Simulation summary

## antifluorite magnesium plumbide, external pressure of 3 GPa
HSE06+D3(BJ) results
calculated VBM–CBM gap: 0.29 eV

## W2MoO9 (space group Cmmm), +2% biaxial strain in the (010) plane
HSE06@PBE results
calculated VBM–CBM gap: 1.79 eV

## rhombohedral KNbO3 (space group R3m)
HSE06@PBE results
calculated VBM–CBM gap: 4.28 eV

## Zr2CoNaCl11 (space group C2/m)
GGA-PBE results
remark: doubtful
calculated VBM–CBM gap: 0.00 eV

## MgZnO2 (space group P3m1), P3m1 order with 33% unlike pairs
optB88-vdW results
calculated VBM–CBM gap: 1.78 eV
measured: Mg0.5Zn0.5O (alloy): band gap 4.5 eV (film)

## ferroferric oxide (space group F-43m)
HSEsol results
calculated VBM–CBM gap: 0.00 eV

## GaBP2 (space group P-4m2)
WC results
calculated VBM–CBM gap: 0.24 eV

## AlGaIn6N8 (space group P3m1), ε_biax = +3% in the (0001) plane
HSE06@PBE results
calculated VBM–CBM gap: 1.23 eV